Calculated properties

Task: estimate the DFT (r2SCAN) result for TiInAgS3 (0 1 0) in No. 63 (terminated by Ag over In).
Answer: vacuum work function 4.4 eV

Task: estimate the DFT (r2SCAN) result for PdMgSm (11-20) in No. 189 (terminated by a half-occupied layer of Mg over 2 Mg).
Answer: vacuum work function 3.3 eV

Q: What does DFT (r2SCAN) give for V2NbS (0 0 1) in No. 63 (terminated by NbS over V)?
A: The vacuum work function is 3.4 eV.

Task: estimate the DFT (r2SCAN) result for Ta3S5 (1 0 0) in No. 1 (terminated by S over S, Ta and S).
Answer: vacuum work function 5.0 eV

Q: What does DFT (r2SCAN) give for Ru2CaGeC (1 0 0) in No. 63 (terminated by Ru2CaGeC over Ru2CaGeC)?
A: The vacuum work function is 4.0 eV.

Q: What does DFT (r2SCAN) give for Al9Pd2Sr (1 0 1) in No. 141 (terminated by 2 Al over 2 Al and 3 Al)?
A: The vacuum work function is 4.1 eV.

Task: estimate the r2SCAN+rVV10 result for BiAg3Te4 (0 0 1) in No. 12 (terminated by Ag2Te2 over Te).
Answer: vacuum work function 5.3 eV

Task: estimate the DFT (r2SCAN) result for In5La3 (1 1 1) in No. 63 (terminated by In over In and La).
Answer: vacuum work function 3.8 eV

Task: estimate the DFT (r2SCAN) result for Ta3TiC4 (2 1 0) in No. 221 (terminated by Ta2C2 over TiTaC2).
Answer: vacuum work function 3.8 eV

Task: estimate the DFT (r2SCAN) result for L21 VCo2Si (1 0 0) (terminated by VSi over 2 Co).
Answer: vacuum work function 4.1 eV

Task: estimate the DFT (r2SCAN) result for Mo6LaSe4S4 (0 0 1) in No. 1 (terminated by La over Se and MoS).
Answer: vacuum work function 1.9 eV

Task: estimate the DFT (r2SCAN) result for the (001) surface of Mg9InBi2 in P4/mmm (ending in MgBi over 2 Mg).
Answer: vacuum work function 3.7 eV

Task: estimate the DFT (r2SCAN) result for CoCr3 (1 1 0) in No. 223 (terminated by Cr over Cr and Co).
Answer: vacuum work function 4.2 eV

Task: estimate the DFT (r2SCAN) result for Mo6EuS8 (1 -1 0) in No. 2 (terminated by a half-occupied layer of S over S).
Answer: vacuum work function 5.2 eV

Task: estimate the DFT (r2SCAN) result for the (10-10) surface of LaSi10 in P63/mmc (ending in Si over La).
Answer: vacuum work function 3.6 eV

Q: What does DFT (r2SCAN) give for Co2FeGe2 (1 0 0) in No. 51 (terminated by FeCo over CoGe2)?
A: The vacuum work function is 3.8 eV.

Task: estimate the DFT (r2SCAN) result for Al20V2U (1 1 1) in No. 227 (terminated by U over 3 Al).
Answer: vacuum work function 3.9 eV

Task: estimate the DFT (r2SCAN) result for stannite copper cadmium germanium selenide (1 1 0) (terminated by Se over 2 Cu).
Answer: vacuum work function 5.5 eV

Q: What does DFT (r2SCAN) give for the (110) surface of Sc2V3Si4 in P41212 (ending in Sc4VSi4 over 2 Si)?
A: The vacuum work function is 4.2 eV.

Task: estimate the DFT (r2SCAN) result for CoFeCrGe (1 0 1) in No. 44 (terminated by Fe over Ge).
Answer: vacuum work function 3.2 eV

Task: estimate the DFT (r2SCAN) result for Ir3La2Ge5 (1 1 0) in No. 72 (terminated by Ge over 2 Ir).
Answer: vacuum work function 4.5 eV

Q: What does DFT (r2SCAN) give for Ga2MgSc2 (1 0 0) in No. 127 (terminated by Mg over Ga)?
A: The vacuum work function is 3.8 eV.

Q: What does DFT (r2SCAN) give for InPd2Er2 (1 0 0) in No. 127 (terminated by In over Pd)?
A: The vacuum work function is 4.2 eV.

Q: What does DFT (r2SCAN) give for MoErB4 (2 1 1) in No. 55 (terminated by Mo2B7 over Er2B)?
A: The vacuum work function is 4.1 eV.